Relaxed structures from a DFT study of Gd on Sc's site in ScAl7N8 (Cm)

They can include metastable forms and reference structures, such as a clean host or a free molecule. Learned potentials proposed many of the starting structures, and made any amorphous part.

A periodic cell (Al28GdN32Sc3, charge +2), relaxed in HSE06 with forces of up to 0.23 eV/Å left:
64
Lattice="-5.0116 6.3218 5.4805 5.0116 6.3218 -5.4805 -5.0257 6.3218 -5.484" pbc="T T T"
Al 0.04 11.026 -8.197
N -0.628 9.479 -7.399
Al -2.5 9.479 -7.316
Al -2.447 12.63 -7.286
N -0.522 12.626 -7.29
Al -2.529 15.788 -7.297
N -2.905 6.33 -5.474
N 2.052 6.334 -5.461
Gd 4.912 6.417 -5.537
N -3.015 9.471 -5.45
Sc -0.03 9.497 -5.479
N 2.029 9.492 -5.466
Al -4.932 9.57 -5.47
N -2.953 12.64 -5.463
Sc -5.019 12.659 -5.468
Al 0.027 6.316 -5.434
Al -4.973 15.799 -5.427
N -3.022 15.81 -5.448
N -0.532 7.821 -4.475
Al -2.415 7.882 -4.514
Al 2.418 7.951 -4.485
N -5.607 10.981 -4.493
Al -2.479 11.081 -4.52
N -0.593 11.17 -4.462
Al -2.477 14.212 -4.53
N -5.604 14.316 -4.487
N -5.61 17.283 -4.471
N -5.673 8.18 -4.347
Al 0.087 10.977 -2.76
N -3.068 4.719 -2.711
N 1.936 4.745 -2.7
Al 0.035 4.762 -2.712
N -3.053 7.902 -2.711
Al 0.021 7.864 -2.693
N 1.919 7.878 -2.679
Al -4.995 11.028 -2.738
N -3.1 11.017 -2.72
N -3.091 14.249 -2.723
Al -4.995 14.256 -2.734
Al -4.929 7.891 -2.622
N -0.702 12.623 -2.178
N -0.622 6.305 -1.905
N -5.652 9.459 -1.948
Al -2.654 12.635 -1.879
N -0.515 3.128 -1.789
Al -2.448 3.156 -1.809
Al -2.498 6.301 -1.821
Al -2.43 9.477 -1.8
N -0.515 9.48 -1.792
Al -7.407 12.637 -1.819
N -5.493 12.635 -1.814
Al -4.968 6.323 0.041
N -3.03 6.323 0.032
Sc -5.029 9.497 -0.003
N -2.971 9.479 0.013
Al -2.464 4.734 0.946
Al -2.455 7.915 0.947
N -5.597 7.821 0.978
Al -2.476 11.019 0.98
Al -7.467 11.08 0.964
N -5.573 11.146 1.006
Al -4.933 7.956 2.687
N -3.049 4.746 2.776
N -3.058 7.878 2.776

A periodic cell (Al28GdN32Sc3, charge -1, net moment 1 μB), relaxed in DD-RSH-CAM:
64
Lattice="-5.0116 6.3218 5.4805 5.0116 6.3218 -5.4805 -5.0257 6.3218 -5.484" pbc="T T T"
Al 0.005 10.992 -8.211
N -0.639 9.463 -7.356
Al -2.52 9.476 -7.299
N -0.52 12.642 -7.343
Al -2.434 12.657 -7.309
N -2.784 6.335 -5.468
N 2.022 6.318 -5.464
Sc 0.018 9.472 -5.451
N 2.071 9.505 -5.491
N -2.902 12.628 -5.483
Al -4.977 15.651 -5.494
N -2.981 15.845 -5.457
Al 0.036 6.336 -5.412
Al -5 9.53 -5.44
N -3.037 9.475 -5.448
Al -2.466 14.217 -4.564
Al -2.398 7.901 -4.505
Al 2.546 7.947 -4.529
N -5.633 8.089 -4.46
N -5.597 11.033 -4.517
Al -2.461 11.077 -4.544
N -0.58 11.151 -4.538
N -0.521 7.83 -4.42
N -5.686 14.275 -4.406
N -5.648 17.126 -4.45
Al -4.996 11.063 -2.765
Al 0.012 11.108 -2.788
N -3.097 4.723 -2.736
Al 0.033 4.755 -2.715
N 1.938 4.75 -2.698
N -3.088 7.923 -2.725
N 1.974 7.902 -2.73
Al -4.997 7.955 -2.734
N -3.105 11.053 -2.746
Al -5.005 14.247 -2.714
N -3.098 14.261 -2.745
Al 0.059 7.893 -2.592
N -0.698 12.665 -2.079
N -0.683 6.273 -1.957
N -5.644 9.515 -1.943
N -0.567 9.574 -1.854
Al -2.551 12.651 -1.884
Al -2.439 3.168 -1.833
N -0.526 3.153 -1.823
Al -2.537 6.316 -1.844
Al -7.526 9.497 -1.843
Al -2.454 9.505 -1.832
N -5.498 12.644 -1.802
Al -7.399 12.653 -1.827
Sc 0.039 6.433 -0.062
Al -5.006 6.325 0.002
N -3.066 6.326 0.01
Sc -5.036 9.497 -0.021
N -2.986 9.463 -0.011
Gd 0.008 12.599 -0.016
Al -2.441 4.756 0.932
N -5.593 7.829 0.949
Al -2.499 7.906 0.96
Al -2.474 10.997 0.962
Al -7.411 11.083 0.963
N -5.537 11.146 1.006
Al -5.002 7.898 2.71
N -3.074 4.779 2.756
N -3.099 7.886 2.785

A periodic cell (Al28GdN32Sc3, charge +1, net moment 1 μB), relaxed in DD-RSH-CAM:
64
Lattice="-5.0116 6.3218 5.4805 5.0116 6.3218 -5.4805 -5.0257 6.3218 -5.484" pbc="T T T"
Al 0.027 11.033 -8.192
N -0.637 9.476 -7.397
Al -2.513 9.487 -7.305
Al -2.437 12.643 -7.294
N -0.522 12.643 -7.301
N -2.844 6.321 -5.476
N 2.031 6.321 -5.471
N -3.034 9.476 -5.452
Sc -0.003 9.476 -5.488
N 2.055 9.491 -5.475
Sc -5.017 12.643 -5.479
N -2.951 12.643 -5.471
N -3.034 15.811 -5.452
Al 0.025 6.322 -5.43
Al -4.986 9.505 -5.426
Al -4.986 15.781 -5.427
N -0.548 7.824 -4.474
Al -2.431 7.891 -4.518
Al 2.534 7.946 -4.504
N -5.609 10.99 -4.494
Al -2.478 11.073 -4.537
N -0.591 11.151 -4.504
Al -2.477 14.213 -4.537
N -5.609 14.296 -4.494
N -5.627 8.052 -4.445
N -5.627 17.235 -4.445
Al 0.069 10.986 -2.8
N -3.073 4.729 -2.719
Al 0.035 4.771 -2.711
N 1.935 4.754 -2.7
Al -4.985 7.932 -2.711
N -3.073 7.914 -2.719
Al 0.035 7.872 -2.711
N 1.935 7.889 -2.7
Al -5.003 11.024 -2.743
N -3.103 11.027 -2.733
Al -5.003 14.262 -2.743
N -3.103 14.26 -2.733
N -0.738 12.643 -2.24
N -0.629 6.321 -1.917
N -5.649 9.489 -1.916
Al -2.678 12.643 -1.884
N -0.52 3.148 -1.804
Al -2.443 3.166 -1.817
Al -2.511 6.321 -1.833
Al -7.525 9.478 -1.824
Al -2.443 9.477 -1.817
N -0.521 9.495 -1.804
Al -7.39 12.643 -1.825
N -5.486 12.643 -1.824
Gd -0.042 12.644 -0.122
Al -4.981 6.321 0.021
N -3.037 6.321 0.024
Sc -5.014 9.489 -0.007
N -2.956 9.473 0.006
Al -2.457 4.733 0.941
Al -2.457 7.909 0.941
N -5.603 7.814 0.977
Al -2.477 11.018 0.976
Al -7.442 11.073 0.962
N -5.559 11.141 1.006
Al -4.943 7.978 2.68
N -3.066 4.761 2.773
N -3.066 7.882 2.773

A periodic cell (Al28GdN32Sc3, charge +2), relaxed in DD-RSH-CAM:
64
Lattice="-5.0116 6.3218 5.4805 5.0116 6.3218 -5.4805 -5.0257 6.3218 -5.484" pbc="T T T"
Al 0.04 11.025 -8.194
N -0.632 9.478 -7.404
Al -2.501 9.48 -7.317
Al -2.444 12.631 -7.283
N -0.522 12.627 -7.291
Al -2.526 15.79 -7.297
N -2.893 6.328 -5.468
N 2.053 6.329 -5.458
Gd 4.922 6.417 -5.538
Sc -0.027 9.495 -5.485
N 2.036 9.493 -5.466
Al -4.928 9.581 -5.48
N -2.954 12.638 -5.461
Sc -5.019 12.657 -5.466
Al 0.023 6.318 -5.43
N -3.015 9.472 -5.45
Al -4.975 15.788 -5.426
N -3.024 15.81 -5.448
N -0.531 7.822 -4.472
Al -2.41 7.885 -4.512
Al 2.406 7.948 -4.489
N -5.609 10.976 -4.49
Al -2.471 11.083 -4.519
N -0.59 11.163 -4.468
Al -2.475 14.211 -4.531
N -5.608 14.311 -4.485
N -5.608 17.273 -4.468
N -5.677 8.194 -4.343
Al 0.085 10.973 -2.769
N -3.067 4.719 -2.711
N 1.939 4.746 -2.701
Al 0.038 4.769 -2.717
N -3.056 7.901 -2.712
Al 0.022 7.864 -2.693
N 1.922 7.879 -2.681
Al -4.997 11.025 -2.737
N -3.101 11.023 -2.721
N -3.095 14.248 -2.726
Al -4.998 14.257 -2.735
Al -4.93 7.899 -2.609
N -0.709 12.627 -2.184
N -0.621 6.307 -1.905
N -5.653 9.464 -1.943
Al -2.67 12.638 -1.875
N -0.517 3.133 -1.794
Al -2.448 3.154 -1.811
Al -2.497 6.301 -1.82
Al -2.431 9.479 -1.804
N -0.517 9.481 -1.794
Al -7.405 12.64 -1.818
N -5.494 12.634 -1.813
Al -4.972 6.32 0.044
N -3.031 6.319 0.031
Sc -5.026 9.493 -0.001
N -2.966 9.476 0.01
Al -2.456 7.912 0.946
Al -2.465 4.733 0.95
N -5.599 7.818 0.98
Al -2.472 11.013 0.979
Al -7.459 11.074 0.966
N -5.571 11.147 1.005
Al -4.932 7.966 2.681
N -3.053 4.75 2.78
N -3.061 7.878 2.776

A periodic cell (Al28GdN32Sc3), relaxed in HSE06 with forces of up to 0.24 eV/Å left:
64
Lattice="-5.0116 6.3218 5.4805 5.0116 6.3218 -5.4805 -5.0257 6.3218 -5.484" pbc="T T T"
Al 0.016 11.022 -8.199
N -0.644 9.463 -7.405
Al -2.527 9.473 -7.316
Al -2.442 12.644 -7.31
N -0.528 12.644 -7.319
N -2.816 6.323 -5.482
N 2.006 6.322 -5.465
N -3.045 9.472 -5.461
Sc 0.004 9.478 -5.488
N 2.061 9.495 -5.487
Sc -5.016 12.644 -5.491
N -2.946 12.643 -5.484
N -3.044 15.814 -5.461
Al 0.024 6.32 -5.449
Al -5.001 9.507 -5.443
Al -5 15.782 -5.444
N -0.549 7.819 -4.478
Al -2.426 7.896 -4.527
Al 2.528 7.937 -4.519
N -5.612 10.996 -4.494
Al -2.469 11.072 -4.544
N -0.589 11.146 -4.525
Al -2.47 14.213 -4.544
N -5.613 14.293 -4.496
N -5.649 8.083 -4.443
N -5.65 17.204 -4.441
Al 0.02 11.079 -2.769
N -3.08 4.727 -2.73
Al 0.032 4.757 -2.717
N 1.932 4.75 -2.704
Al -4.995 7.944 -2.719
N -3.08 7.918 -2.729
Al 0.033 7.885 -2.718
N 1.933 7.893 -2.705
Al -4.987 11.044 -2.741
N -3.087 11.034 -2.737
Al -4.988 14.244 -2.742
N -3.088 14.252 -2.737
N -0.682 12.644 -2.056
N -0.638 6.321 -1.936
N -5.655 9.503 -1.925
Al -2.543 12.643 -1.872
N -0.522 3.15 -1.819
Al -2.439 3.159 -1.827
Al -2.522 6.322 -1.843
Al -7.538 9.492 -1.836
Al -2.438 9.484 -1.825
N -0.521 9.491 -1.819
Al -7.413 12.643 -1.838
N -5.507 12.644 -1.834
Al -4.99 6.321 0.013
N -3.044 6.322 0.01
Sc -5.008 9.487 -0.009
N -2.951 9.47 -0.005
Al -2.466 4.737 0.938
Al -2.467 7.905 0.939
N -5.602 7.819 0.954
Al -2.484 11.028 0.962
Al -7.44 11.07 0.952
N -5.562 11.145 1.003
Al -4.992 7.885 2.71
N -3.076 4.763 2.755
N -3.077 7.88 2.757
Gd -5.006 6.319 5.475

A periodic cell (Al28GdN32Sc3, charge -1, atomic moments summing to 0.4 μB), relaxed in HSE06:
64
Lattice="-5.0116 6.3218 5.4805 5.0116 6.3218 -5.4805 -5.0257 6.3218 -5.484" pbc="T T T"
Al 0.007 10.997 -8.212
N -0.639 9.466 -7.36
Al -2.52 9.477 -7.299
N -0.518 12.642 -7.343
Al -2.433 12.657 -7.311
N -2.807 6.334 -5.468
N 2.023 6.317 -5.464
N 2.075 9.503 -5.49
N -2.898 12.629 -5.484
Al -4.974 15.656 -5.497
N -2.984 15.843 -5.459
Al 0.041 6.336 -5.413
Al -4.998 9.527 -5.443
N -3.037 9.475 -5.449
Sc 0.017 9.473 -5.45
Al -2.468 14.217 -4.563
Al -2.406 7.901 -4.506
Al 2.549 7.942 -4.533
N -5.626 8.074 -4.47
N -5.598 11.026 -4.514
Al -2.464 11.076 -4.543
N -0.582 11.154 -4.533
N -5.64 17.14 -4.458
N -0.526 7.826 -4.421
N -5.686 14.283 -4.406
Al -4.996 11.066 -2.763
Al 0.015 11.106 -2.782
N -3.096 4.723 -2.734
Al 0.033 4.755 -2.716
N 1.94 4.751 -2.701
N -3.088 7.925 -2.724
N 1.975 7.901 -2.733
Al -4.995 7.951 -2.737
N -3.103 11.054 -2.743
Al -5.003 14.245 -2.713
N -3.095 14.259 -2.743
Al 0.059 7.893 -2.594
N -0.69 12.664 -2.061
N -0.685 6.275 -1.962
N -5.646 9.512 -1.948
N -0.564 9.57 -1.852
Al -2.546 12.651 -1.878
Al -2.439 3.168 -1.833
N -0.524 3.155 -1.822
Al -2.538 6.317 -1.843
Al -7.528 9.496 -1.843
Al -2.454 9.505 -1.831
N -5.502 12.645 -1.798
Al -7.406 12.653 -1.825
Sc 0.038 6.433 -0.063
Al -5.006 6.325 0.001
N -3.066 6.326 0.01
Sc -5.038 9.496 -0.021
N -2.983 9.465 -0.011
Gd 0.009 12.599 -0.015
Al -2.442 4.756 0.932
N -5.593 7.825 0.954
Al -2.501 7.907 0.96
Al -2.472 11.002 0.959
Al -7.42 11.083 0.963
N -5.544 11.149 1.004
Al -5 7.899 2.716
N -3.073 4.779 2.756
N -3.098 7.886 2.786

A periodic cell (Al28GdN32Sc3, charge +1, atomic moments summing to 0.9 μB), relaxed in HSE06:
64
Lattice="-5.0116 6.3218 5.4805 5.0116 6.3218 -5.4805 -5.0257 6.3218 -5.484" pbc="T T T"
Al 0.03 11.038 -8.193
N -0.637 9.479 -7.401
Al -2.513 9.487 -7.306
Al -2.438 12.643 -7.296
N -0.523 12.643 -7.301
N -2.873 6.321 -5.477
N 2.034 6.321 -5.47
N -3.035 9.475 -5.454
Sc -0.004 9.476 -5.486
N 2.059 9.489 -5.473
Sc -5.018 12.643 -5.478
N -2.95 12.643 -5.471
N -3.035 15.811 -5.454
Al 0.032 6.321 -5.433
Al -4.984 9.502 -5.431
Al -4.983 15.784 -5.432
N -0.555 7.818 -4.477
Al -2.442 7.889 -4.52
Al 2.537 7.941 -4.506
N -5.62 8.038 -4.452
N -5.609 10.984 -4.491
Al -2.482 11.072 -4.537
N -0.594 11.155 -4.501
Al -2.482 14.215 -4.537
N -5.609 14.302 -4.491
N -5.62 17.248 -4.452
Al 0.069 10.992 -2.793
N -3.072 4.728 -2.717
Al 0.034 4.769 -2.713
N 1.936 4.754 -2.702
Al -4.982 7.927 -2.713
N -3.072 7.915 -2.717
Al 0.034 7.874 -2.713
N 1.936 7.888 -2.702
Al -5.001 11.027 -2.738
N -3.099 11.028 -2.732
Al -5.001 14.259 -2.738
N -3.099 14.259 -2.732
N -0.726 12.643 -2.225
N -0.629 6.321 -1.92
N -5.648 9.486 -1.921
Al -2.66 12.643 -1.881
N -0.519 3.15 -1.804
Al -2.442 3.165 -1.817
Al -2.511 6.321 -1.833
Al -7.524 9.478 -1.825
Al -2.442 9.478 -1.817
N -0.519 9.493 -1.804
Al -7.399 12.643 -1.823
N -5.492 12.643 -1.82
Gd -0.051 12.644 -0.126
Al -4.979 6.321 0.019
N -3.037 6.321 0.025
Sc -5.016 9.489 -0.005
N -2.953 9.476 0.007
Al -2.458 4.734 0.943
Al -2.458 7.909 0.942
N -5.605 7.81 0.98
Al -2.475 11.024 0.974
Al -7.453 11.076 0.961
N -5.567 11.146 1.004
Al -4.942 7.973 2.688
N -3.063 4.76 2.772
N -3.063 7.883 2.772

A periodic cell (Al28GdN32Sc3, charge +2), relaxed in HSE06 with forces of up to 0.18 eV/Å left:
64
Lattice="-5.0116 6.3218 5.4805 5.0116 6.3218 -5.4805 -5.0257 6.3218 -5.484" pbc="T T T"
Al 0.038 11.037 -8.193
N -0.629 9.484 -7.406
Al -2.505 9.481 -7.311
Al -2.448 12.636 -7.283
N -0.527 12.639 -7.299
N -2.936 6.329 -5.476
N 2.055 6.33 -5.462
Al -4.944 9.531 -5.451
N -3.022 9.468 -5.452
Sc -0.014 9.472 -5.485
N 2.062 9.482 -5.464
Sc -5.031 12.646 -5.461
N -2.962 12.635 -5.464
Al 0.033 6.322 -5.434
Al -4.97 15.807 -5.436
N -3.026 15.812 -5.442
N -0.553 7.812 -4.472
Al -2.443 7.881 -4.514
Al 2.471 7.942 -4.477
N -5.601 10.962 -4.471
Al -2.482 11.072 -4.53
N -0.593 11.152 -4.503
Al -2.493 14.207 -4.534
N -5.594 14.324 -4.487
N -5.605 17.304 -4.467
N -5.647 8.106 -4.362
Al 0.077 10.987 -2.785
N -3.068 4.719 -2.706
Al 0.04 4.764 -2.707
N 1.939 4.751 -2.697
N -3.064 7.912 -2.704
Al 0.026 7.872 -2.699
N 1.928 7.887 -2.676
Al -4.997 11.027 -2.71
N -3.094 11.023 -2.723
N -3.087 14.247 -2.722
Al -4.997 14.256 -2.728
Al -4.958 7.933 -2.635
N -0.684 12.612 -2.208
N -0.62 6.315 -1.91
N -5.644 9.487 -1.883
Al -2.629 12.634 -1.886
N -0.511 3.131 -1.796
Al -2.437 3.155 -1.812
Al -2.501 6.312 -1.827
Al -7.526 9.479 -1.809
Al -2.436 9.48 -1.802
N -0.516 9.488 -1.799
Al -7.422 12.64 -1.816
N -5.507 12.644 -1.808
Gd -0.14 12.757 -0.123
Al -4.961 6.309 0.03
N -3.018 6.318 0.031
Sc -5.024 9.496 0.041
N -2.954 9.484 0.02
Al -2.448 7.917 0.949
Al -2.459 4.726 0.956
N -5.612 7.785 0.982
Al -2.471 11.028 0.983
Al -7.481 11.088 0.96
N -5.582 11.165 1.014
Al -4.93 7.947 2.693
N -3.055 4.749 2.775
N -3.056 7.881 2.77

A periodic cell (Al28GdN32Sc3, charge -2), relaxed in HSE06:
64
Lattice="-5.0116 6.3218 5.4805 5.0116 6.3218 -5.4805 -5.0257 6.3218 -5.484" pbc="T T T"
Al 0.013 11.027 -8.239
N -0.628 9.462 -7.459
N -0.521 12.655 -7.365
Al -2.514 9.473 -7.331
Al -2.436 12.627 -7.322
N -2.805 6.3 -5.458
N 2.036 6.34 -5.471
N -2.887 9.401 -5.458
Sc -0.079 9.462 -5.511
N 1.988 9.514 -5.498
Al -0.009 12.64 -5.501
N -2.88 12.675 -5.494
Al 0.057 6.297 -5.381
Al -4.997 15.769 -5.448
N -3.035 15.816 -5.442
Al -2.485 11.062 -4.594
N -0.508 7.803 -4.463
Al -2.382 7.861 -4.505
Al 2.544 7.996 -4.529
N -5.64 8.212 -4.467
N -0.585 11.146 -4.533
Al -2.466 14.214 -4.547
N -5.605 14.276 -4.521
N -5.6 17.252 -4.505
N -5.748 11.046 -4.337
N 2.011 4.743 -2.765
N -3.107 11.026 -2.755
Al -0.001 11.056 -2.768
Al -5.01 14.216 -2.775
N -3.128 14.217 -2.758
N -3.095 4.72 -2.719
N -3.107 7.922 -2.737
Al 0.041 7.894 -2.708
N 1.948 7.902 -2.701
Al -5.013 7.994 -2.744
Al -5.017 11.052 -2.691
Al 0.083 4.722 -2.452
N -0.703 12.599 -2.071
N -0.706 6.411 -1.958
N -0.623 2.974 -1.898
Al -2.554 12.634 -1.889
Al -2.48 3.121 -1.838
Al -2.544 6.331 -1.84
Al -7.529 9.494 -1.809
N -5.648 9.507 -1.848
Al -2.444 9.473 -1.843
N -0.531 9.49 -1.828
Al -7.405 12.629 -1.818
N -5.502 12.651 -1.765
Al 0.066 3.437 -0.092
Sc 0.044 6.167 -0.077
Gd 0.009 0.111 -0.033
N -3.089 6.326 0.006
N -2.928 9.47 -0.017
Sc -4.987 9.506 0.064
N -5.595 7.802 0.928
Al -2.438 7.885 0.924
Al -2.441 11.037 0.929
Al -2.534 4.747 0.967
Al -7.406 11.065 0.991
N -5.527 11.14 1.109
Al -5.007 7.824 2.674
N -3.12 4.756 2.803
N -3.075 7.854 2.752

A periodic cell (Al28GdN32Sc3), relaxed in DD-RSH-CAM with forces of up to 0.17 eV/Å left:
64
Lattice="-5.0116 6.3218 5.4805 5.0116 6.3218 -5.4805 -5.0257 6.3218 -5.484" pbc="T T T"
Al 0.015 11.018 -8.199
N -0.644 9.462 -7.403
Al -2.526 9.473 -7.319
Al -2.44 12.643 -7.308
N -0.528 12.643 -7.319
N -2.825 6.321 -5.482
N 2.007 6.321 -5.462
N -3.043 9.474 -5.462
Sc 0.002 9.478 -5.487
N 2.06 9.495 -5.487
Sc -5.017 12.643 -5.492
N -2.95 12.643 -5.484
N -3.044 15.812 -5.462
Al 0.027 6.322 -5.444
Al -5.001 9.507 -5.443
Al -5.001 15.779 -5.443
N -0.554 7.819 -4.48
Al -2.429 7.894 -4.528
Al 2.532 7.939 -4.52
N -5.612 10.995 -4.495
Al -2.467 11.076 -4.543
N -0.59 11.146 -4.523
Al -2.467 14.211 -4.543
N -5.612 14.291 -4.495
N -5.645 8.079 -4.444
N -5.645 17.208 -4.444
Al 0.02 11.08 -2.769
N -3.082 4.727 -2.73
Al 0.032 4.761 -2.721
N 1.932 4.751 -2.707
Al -4.996 7.947 -2.719
N -3.082 7.916 -2.73
Al 0.032 7.882 -2.721
N 1.932 7.891 -2.707
Al -4.99 11.042 -2.742
N -3.089 11.038 -2.736
Al -4.99 14.244 -2.742
N -3.09 14.249 -2.737
N -0.676 12.643 -2.048
N -0.635 6.321 -1.934
N -5.655 9.503 -1.923
Al -2.537 12.643 -1.869
Al -2.436 3.159 -1.828
N -0.523 3.153 -1.82
Al -2.518 6.322 -1.845
Al -7.537 9.491 -1.839
Al -2.436 9.484 -1.828
N -0.523 9.49 -1.82
Al -7.416 12.643 -1.838
N -5.512 12.643 -1.83
Al -4.992 6.322 0.017
N -3.042 6.321 0.01
Sc -5.01 9.487 -0.007
N -2.952 9.47 -0.007
Al -2.464 4.735 0.941
Al -2.464 7.908 0.941
N -5.601 7.819 0.957
Al -2.48 11.025 0.96
Al -7.44 11.07 0.953
N -5.566 11.146 1
Al -4.992 7.885 2.712
N -3.079 4.762 2.756
N -3.079 7.881 2.756
Gd -5.001 6.323 5.465

A periodic cell (Al28GdN32Sc3, charge -1, atomic moments summing to 0.5 μB), relaxed in DD-RSH-CAM:
64
Lattice="-5.0116 6.3218 5.4805 5.0116 6.3218 -5.4805 -5.0257 6.3218 -5.484" pbc="T T T"
Al 0.008 10.998 -8.214
N -0.64 9.468 -7.362
Al -2.52 9.478 -7.301
N -0.521 12.643 -7.341
Al -2.433 12.657 -7.311
N -2.821 6.334 -5.467
N 2.022 6.318 -5.464
N 2.075 9.502 -5.49
N -2.901 12.628 -5.484
Al -4.973 15.659 -5.498
N -2.981 15.841 -5.459
Al 0.04 6.335 -5.411
Al -4.997 9.527 -5.443
N -3.036 9.476 -5.45
Sc 0.016 9.473 -5.449
Al -2.465 14.215 -4.562
Al -2.41 7.899 -4.507
Al 2.554 7.941 -4.535
N -5.621 8.068 -4.473
N -5.597 11.027 -4.514
Al -2.462 11.078 -4.542
N -0.582 11.156 -4.529
N -5.634 17.151 -4.463
N -0.533 7.824 -4.424
N -5.684 14.286 -4.405
Al -4.997 11.065 -2.763
Al 0.014 11.108 -2.779
N -3.097 4.722 -2.734
Al 0.032 4.755 -2.72
N 1.939 4.751 -2.705
Al -4.995 7.95 -2.738
N -3.089 7.924 -2.723
N 1.975 7.9 -2.737
N -3.105 11.057 -2.743
Al -5.005 14.246 -2.712
N -3.096 14.256 -2.742
Al 0.058 7.89 -2.598
N -0.684 6.272 -1.961
N -0.684 12.665 -2.049
N -5.646 9.511 -1.95
N -0.567 9.569 -1.856
Al -2.541 12.65 -1.875
Al -2.437 3.167 -1.833
N -0.526 3.155 -1.824
Al -2.536 6.316 -1.845
Al -7.527 9.494 -1.845
Al -2.452 9.506 -1.832
N -5.509 12.645 -1.796
Al -7.412 12.652 -1.824
Sc 0.038 6.434 -0.062
Al -5.004 6.325 0.005
N -3.063 6.326 0.01
Sc -5.038 9.495 -0.02
N -2.981 9.466 -0.01
Gd 0.012 12.602 -0.013
Al -2.44 4.754 0.933
N -5.593 7.823 0.958
Al -2.497 7.908 0.961
Al -2.465 11.004 0.956
Al -7.423 11.084 0.962
N -5.549 11.15 1.002
Al -4.999 7.897 2.719
N -3.074 4.777 2.755
N -3.098 7.887 2.784

A periodic cell (Al28GdN32Sc3, charge -2), relaxed in DD-RSH-CAM:
64
Lattice="-5.0116 6.3218 5.4805 5.0116 6.3218 -5.4805 -5.0257 6.3218 -5.484" pbc="T T T"
Al 0.013 11.027 -8.24
N -0.627 9.462 -7.46
N -0.523 12.654 -7.361
Al -2.512 9.475 -7.333
Al -2.436 12.627 -7.321
N -2.822 6.302 -5.458
N 2.034 6.338 -5.472
N -2.881 9.408 -5.458
Sc -0.078 9.463 -5.51
N 1.991 9.512 -5.497
Al -0.005 12.64 -5.496
N -2.886 12.675 -5.493
Al 0.056 6.298 -5.379
Al -4.997 15.768 -5.448
N -3.034 15.815 -5.443
Al -2.479 11.066 -4.59
N -0.513 7.802 -4.465
Al -2.386 7.863 -4.508
Al 2.55 7.994 -4.532
N -5.632 8.197 -4.474
N -0.583 11.148 -4.529
Al -2.464 14.212 -4.546
N -5.603 14.272 -4.522
N -5.596 17.254 -4.507
N -5.745 11.045 -4.335
N 2.011 4.744 -2.768
N -3.108 11.029 -2.752
Al 0.002 11.059 -2.764
Al -5.011 14.217 -2.775
N -3.13 14.214 -2.758
N -3.097 4.722 -2.72
N -3.107 7.923 -2.737
Al 0.039 7.894 -2.712
N 1.947 7.903 -2.705
Al -5.012 7.991 -2.747
Al -5.019 11.052 -2.689
Al 0.081 4.725 -2.458
N -0.696 12.599 -2.056
N -0.704 6.415 -1.954
N -0.626 2.976 -1.905
N -5.649 9.504 -1.851
Al -2.549 12.635 -1.886
Al -2.479 3.12 -1.84
Al -2.541 6.334 -1.842
Al -7.528 9.493 -1.811
Al -2.442 9.474 -1.842
N -0.532 9.491 -1.829
Al -7.411 12.631 -1.815
N -5.511 12.652 -1.763
Al 0.065 3.435 -0.098
Sc 0.043 6.164 -0.076
Gd 0.011 0.104 -0.029
N -3.085 6.325 0.006
N -2.929 9.471 -0.017
Sc -4.989 9.504 0.063
N -5.595 7.8 0.931
Al -2.436 7.886 0.925
Al -2.436 11.037 0.928
Al -2.528 4.745 0.969
Al -7.411 11.068 0.99
N -5.534 11.141 1.102
Al -5.009 7.822 2.677
N -3.119 4.755 2.802
N -3.077 7.857 2.75

A periodic cell (Al28GdN32Sc3, charge +1, atomic moments summing to 0.9 μB), relaxed in DD-RSH-CAM:
64
Lattice="-5.0116 6.3218 5.4805 5.0116 6.3218 -5.4805 -5.0257 6.3218 -5.484" pbc="T T T"
Al 0.029 11.038 -8.195
N -0.637 9.48 -7.405
Al -2.512 9.489 -7.307
Al -2.436 12.643 -7.296
N -0.523 12.643 -7.297
N -2.884 6.321 -5.476
N 2.029 6.321 -5.468
N -3.034 9.478 -5.454
Sc -0.004 9.477 -5.487
N 2.059 9.488 -5.474
Sc -5.017 12.643 -5.479
N -2.949 12.643 -5.472
N -3.033 15.808 -5.455
Al 0.028 6.321 -5.43
Al -4.983 9.501 -5.431
Al -4.983 15.786 -5.431
N -0.56 7.818 -4.478
Al -2.443 7.889 -4.52
Al 2.542 7.94 -4.509
N -5.615 8.031 -4.457
N -5.609 10.982 -4.491
Al -2.477 11.075 -4.536
N -0.592 11.155 -4.494
Al -2.477 14.212 -4.536
N -5.609 14.305 -4.491
N -5.615 17.255 -4.457
Al 0.072 10.986 -2.791
N -3.074 4.727 -2.717
Al 0.035 4.773 -2.718
N 1.937 4.755 -2.706
Al -4.982 7.926 -2.714
N -3.074 7.915 -2.717
Al 0.035 7.87 -2.718
N 1.937 7.888 -2.706
Al -5.002 11.026 -2.74
N -3.1 11.032 -2.731
Al -5.002 14.26 -2.74
N -3.1 14.254 -2.731
N -0.725 12.643 -2.209
N -0.629 6.321 -1.921
N -5.649 9.485 -1.924
Al -2.669 12.643 -1.873
Al -2.44 3.164 -1.817
N -0.52 3.153 -1.805
Al -2.51 6.321 -1.835
Al -7.524 9.476 -1.827
Al -2.44 9.479 -1.817
N -0.52 9.49 -1.806
Al -7.405 12.643 -1.822
N -5.5 12.643 -1.819
Gd -0.043 12.643 -0.115
Al -4.979 6.321 0.025
N -3.035 6.321 0.024
Sc -5.016 9.488 -0.007
N -2.952 9.477 0.007
Al -2.455 4.731 0.942
Al -2.455 7.911 0.942
N -5.603 7.809 0.987
Al -2.469 11.024 0.971
Al -7.455 11.076 0.96
N -5.572 11.146 1.002
Al -4.94 7.978 2.689
N -3.064 4.758 2.771
N -3.064 7.885 2.771
